ωB97M-V//ωB97X-D3(BJ) gives gaseous AsH2(NEtMe) (name: (ethylmethylamino)arsine) (remark: the ion is at best metastable) an E(cation, optimized) − E(cation, neutral geometry) of -0.65 eV. ωB97M-V//ωB97X-D3(BJ) predicts that gaseous BClBr (name: bromochloroboron) has an E(cation, optimized) − E(cation, neutral geometry) of -1.42 eV and an energy of the relaxed anion relative to the anion at the neutral geometry of -0.70 eV. ωB97M-V//ωB97X-D3(BJ) predicts that gaseous InHI (name: hydridoiodoindium) has an E(cation, optimized) − E(cation, neutral geometry) of -0.99 eV and an energy of the relaxed anion relative to the anion at the neutral geometry of -0.58 eV. ωB97M-V//ωB97X-D3(BJ) gives gaseous NHSiMe3 (name: trimethylsilylaminyl radical) an energy change of the cation on relaxation from the neutral geometry (with rearrangement) of -4.25 eV and an energy of the relaxed anion relative to the anion at the neutral geometry of -0.42 eV.